Calculated properties

| formula | system | theory | remark | result |
|---|---|---|---|---|
| amorphous HfO2 with 6.7 F per nm² | reaction HfCl4 → HfCl3* + Cl* at a full inhibitor layer of aniline (bound by aniline → aniline*; 3.3 per nm²), less one molecule per cell,, 1.19 nm² cell, gas at 10 Pa | transition-state theory on optB88-vdW//r2SCAN+rVV10 | not checked against measurements; a lower path may exist; from a constrained structure, not a true saddle; in the adsorbed product the ligand only bridges to the surface; one patch of a glass that a learned potential made; the product can fall back, so it assumes a further step that takes 1 s; the rate leaves out the wait in a deeper state, so may be far too fast; the slab has a lower form; the top may be a constrained point on the way into the layer; the top of the way in, as none of the reaction's own was located; with estimated vibrations | lg(r_net / s⁻¹) per site, competing pathways excluded, T = 150 °C 4.1; lg(r_net / s⁻¹) per site, competing pathways excluded, T = 250 °C 1.9; lg(r_net / s⁻¹) per site, competing pathways excluded, T = 350 °C -0.6 |
| W (110), bare | reaction Mo(cht)(CO)3 → C10H7MoO3* + H* (by C-H scission; Mo(cht)(CO)3 = tricarbonyl(cycloheptatriene)molybdenum) at a full inhibitor layer of aniline (bound by aniline → C6H6N* + ½ H2; 2.7 per nm²), less one molecule per cell,, 1.48 nm² cell | optB88-vdW//r2SCAN+rVV10 | not checked against measurements | ETS relative to the separated reactants -0.64 eV; energy barrier with respect to the adsorbed state 0.51 eV; change in transition-state energy on inhibition, inhibited minus uninhibited, most favourable site on each surface 4.08 eV; adsorbed-product state energy with respect to the isolated reactants -1.62 eV |
| methylated amorphous SiO2 (a model of SiOCH), with 2.8 Si-CH3 and 1.4 OH per nm², carrying the product of O-H* + CoCp2 → O-Co(C5H5)* + CpH | reaction Co(C5H5)* + H2 → CoH(C5H5)* + H* (with that H on an atom that held the fragment), 1.45 nm² cell | r2SCAN+rVV10 | one patch of a glass that a learned potential made; the precursor's own reaction is doubtful; the slab may have a lower form | dTS(H–O) of the bond formed in the reaction 1.19 Å; dTS(Co–H) of the bond formed in the reaction 1.57 Å; transition-state distance of the cleaved H-H bond 1.12 Å; lower bound on the imaginary frequency along the reaction coordinate at the transition state 962 1/cm |
| bare Ru(0001) | H2 adsorbed on a full inhibitor layer of 2,2,6,6-tetramethyl-3,5-heptanedione (enol) (bound by Hthd → C11H19O2* + ½ H2; 1.9 per nm²), 1.57 nm² cell | r2SCAN+rVV10 | this method missed its lab check on layers' densities and losses | energy of molecular adsorption, with negative values meaning bound -0.64 eV |
| bare cubic TaN(100), distorted | reaction MoO2(acac)2 → C10H13MoO6* + H* (by C-H scission, with the H going to the surface's N; MoO2(acac)2 = bis(acetylacetonato)dioxomolybdenum), 1.54 nm² cell | rev-vdW-DF2//r2SCAN+rVV10 | r2SCAN+rVV10 missed its lab check on barriers; a structure isn't fully relaxed; crowded by its periodic images; its electronic state is in doubt; other bonds change too; the adsorbed molecule has a nearly broken bond; the ideal slab's distortion is peculiar to this cell | energy barrier with respect to the adsorbed state 1.05 eV |
| Si(100)-(2×1), with one H on each dimer atom, carrying the product of Si-H* + Ru(cymene)(chd) → Si-Ru(cymene)(chd·H)* | reaction Ru(cymene)(chd·H)* + H2 → RuH(cymene)* + chd·H2, 1.18 nm² cell | HSE06-D3(BJ)//r2SCAN+rVV10 | not checked against measurements; the gaseous product is hardly bound there; the precursor's own reaction is doubtful | adsorbed-product state energy with respect to the isolated reactants -0.38 eV |
| amorphous Si3N4 with surface densities of 4.3 NH2 and 4.3 NH per nm² | reaction N-H* + Ir(MeCp)(chd) → N-Ir(MeCp)(chd·H)* (Ir(MeCp)(chd) = (1,3-cyclohexadiene)(methylcyclopentadienyl)iridium), 1.16 nm² cell, gas at 10 Pa | transition-state theory on rev-vdW-DF2//r2SCAN+rVV10 | this method missed its lab check on sticking probabilities; its edge-sharing tetrahedra may be unusually reactive; one patch of a glass that a learned potential made; the saddle may be that of another motion; the slab has a lower form; with estimated vibrations | lg(k/s⁻¹) for the reaction starting from the adsorbed state, 250 °C -6.5 |
| Mo (110), bare | reaction [C6H5N]H* + Mo(MeCp)(CO)2(NO) → [C6H5N]Mo(CO)2(NO)* + MeCpH (Mo(MeCp)(CO)2(NO) = dicarbonyl(methylcyclopentadienyl)(nitrosyl)molybdenum) at a full inhibitor layer of aniline (bound by aniline → C6H6N* + ½ H2; 2.6 per nm²), 1.54 nm² cell, gas at 10 Pa | transition-state theory on rev-vdW-DF2//r2SCAN+rVV10 | not checked against measurements; an upper limit; from a constrained structure, not a true saddle; the true top may be higher; with estimated vibrations | lg(k/s⁻¹) for the reaction starting from the adsorbed state, 250 °C -15.5 |
| bare TiN(100) | tris(cyclopentadienyl)lanthanum adsorbed on a full inhibitor layer of aniline (bound by aniline → C6H6N* + ½ H2; 4.5 per nm²), less one molecule per cell,, 1.78 nm² cell | transition-state theory on rev-vdW-DF2//r2SCAN+rVV10 | not checked against measurements; with estimated vibrations | molecular desorption activation energy from the local Arrhenius slope at 250 °C 0.74 eV; decadic logarithm of the molecular desorption rate constant in s⁻¹ at 150 °C 8.7; decadic logarithm of the molecular desorption rate constant in s⁻¹ at 250 °C 10.4; decadic logarithm of the molecular desorption rate constant in s⁻¹ at 350 °C 11.6 |
| a-Al2O3 (7.2 OH/nm²) bearing O-MoOF3* from O-H* + MoOF4 → O-MoOF3* + HF | H2 adsorbed, 1.11 nm² cell, gas at 10 Pa | transition-state theory on r2SCAN+rVV10 | not checked against measurements; one patch of a glass that a learned potential made; the slab has a lower form | lg θeq for molecular adsorption at 250 °C, with no reactions considered -7.9 |
| hydroxylated m-ZrO2(-111) surface (4.5 bridging OH/nm²) | reaction Ru(acac)2(CO)2 → Ru(acac)(CO)2* + acac* (Ru(acac)2(CO)2 = bis(acetylacetonato)dicarbonylruthenium), 1.33 nm² cell, gas at 10 Pa | transition-state theory on ωB97M-V//r2SCAN+rVV10 | r2SCAN+rVV10 missed its lab check on sticking probabilities; a higher saddle may lie on the way; crowded by its periodic images; includes a rearrangement of the surface; the adsorbed molecule has a nearly broken bond; the product can fall back, so it assumes a further step that takes 1 s | lg(r_net / s⁻¹) per site, competing pathways excluded, T = 150 °C -2.1; lg(r_net / s⁻¹) per site, competing pathways excluded, T = 250 °C 0.9; lg(r_net / s⁻¹) per site, competing pathways excluded, T = 350 °C 1.3; lg(r_net / s⁻¹) per site, competing pathways excluded, T = 450 °C -1.0 |
| Cu (111), bare | tetrakis(dimethylamido)hafnium adsorbed on a full inhibitor layer of isopropanol (bound by iPrOH → C3H7O* + ½ H2; 3.4 per nm²), 1.48 nm² cell, gas at 10 Pa | transition-state theory on rev-vdW-DF2//r2SCAN+rVV10 | not checked against measurements; with estimated vibrations | lg θeq for molecular adsorption at 250 °C, with no reactions considered -11.6 |
| Cu2O(100) with 5.6 bridging OH per nm² (a model of copper's native oxide), carrying the product of O-H* + CoCp2 → O-Co(C5H5)* + CpH | reaction Co(C5H5)* + H2 → CoH* + CpH, 1.43 nm² cell, gas at 10 Pa | transition-state theory on r2SCAN+rVV10 | not checked against measurements; a bond of the adsorbed molecule is much longer than in the gas; a spin crossing wasn't calculated; its electronic state is in doubt; the precursor's own reaction is doubtful | lg(r_net / s⁻¹) per site, competing pathways excluded, T = 150 °C -12.9; lg(r_net / s⁻¹) per site, competing pathways excluded, T = 250 °C -9.1; lg(r_net / s⁻¹) per site, competing pathways excluded, T = 350 °C -6.6; lg(r_net / s⁻¹) per site, competing pathways excluded, T = 450 °C -4.8 |
| wurtzite CoO(0001) with 5.7 bridging OH per nm² (a model of cobalt's native oxide) | reaction O-H* + Mo(PhEt)2 → O-Mo(PhEt)(PhEt·H)* (Mo(PhEt)2 = bis(ethylbenzene)molybdenum), 1.40 nm² cell | HSE06-D3(BJ)//r2SCAN+rVV10 | not checked against measurements | adsorbed-product state energy with respect to the isolated reactants 0.19 eV |
| amorphous Ta2O5 with 4.7 OH per nm², carrying the product of O-H* + RuCp2 → O-Ru(C5H5)* + CpH | reaction Ru(C5H5)* + H2 → RuH* + CpH, 1.27 nm² cell | ωB97M-V//r2SCAN+rVV10 | not checked against measurements; one patch of a glass that a learned potential made; the reference surface relaxed to a lower form; the slab has a lower form | reaction energy to the fully separated products, referenced to the separated reactants 2.77 eV |
| bare Pt(111) | reaction HfCl4 → HfCl3* + Cl* at a full inhibitor layer of butanethiol (bound by BuSH → C4H9S* + ½ H2; 5.4 per nm²), less one molecule per cell,, 1.67 nm² cell, gas at 10 Pa | transition-state theory on r2SCAN+rVV10 | not checked against measurements; from a constrained structure, not a true saddle; the inhibitors move aside, over an unknown barrier; the top may be a constrained point on the way into the layer; with estimated vibrations | log10 of the reverse rate constant in s⁻¹ at 250 °C 8.8 |